Calculated properties

According to r2SCAN ΔSCF on r2SCAN+rVV10 geometries, an O atom (in C8H19N2OW; bonded to H and W, and to Hf of the surface) of the adsorbed product of the step O-W(NtBu)2(NMe2)* + H2O → O-W(NtBu)2(OH)* + HNMe2 (earlier: W(NtBu)2(NMe2)2 binds at O-H and loses NMe2 as HNMe2) on hydroxylated monoclinic HfO2(-111), with 2.3 terminal OH and 2.3 bridging OH per nm² (coverage 0.76 per nm²) (remark: its lab check passed, but had no case like this; the product may have lower forms) has an O 1s core ionization energy (relative to the vacuum level of the surface with no adsorbate, calibrated using one experimental peak) of 537.54 eV, an O 1s binding energy shift relative to the substrate peak of 2.34 eV, an initial-state contribution to the substrate-referenced oxygen 1s binding-energy shift of 1.49 eV and a core-hole screening contribution to the O 1s BE shift relative to the substrate signal of 0.85 eV.

According to r2SCAN ΔSCF on r2SCAN+rVV10 geometries, a surface O atom (bonded to Si, and to W of the adsorbate; 0.3 Å below the adsorbate-free surface's top heavy atom) beside the adsorbed product of the step O-WCl4* + H2S → O-WCl3(SH)* + HCl (earlier: WCl5 binds at O-H and loses Cl as HCl) on α-cristobalite SiO2(101) with 4.9 single silanols per nm² (coverage 0.61 per nm²) (remark: its lab check passed, but had no case like this; the product may have lower forms) has an O 1s core ionization energy (relative to the vacuum level of the surface with no adsorbate, calibrated using one experimental peak) of 538.39 eV, an O 1s binding energy shift relative to the substrate peak of 0.42 eV, an initial-state contribution to the substrate-referenced oxygen 1s binding-energy shift of 1.56 eV and a core-hole screening contribution to the O 1s BE shift relative to the substrate signal of -1.14 eV.